DFT results

An O atom (bonded to 2 Ga and 1 Zn; 3.53 Å from the defect) at interstitial H (charge +1; as a hydroxyl; nearest metals Zn at 2.7 Å, Zn at 2.7 Å, Zn at 2.7 Å, Zn at 3.5 Å and In at 3.8 Å) in amorphous InGaZnO4 of low density (5.24 g/cm³) was studied in r²SCAN (remark: such values missed their lab check; a learned potential made the glass), where its nuclear quadrupole coupling constant C_Q of ¹⁷O equals 5.95 MHz and its asymmetry parameter η of the electric field gradient tensor equals 0.41.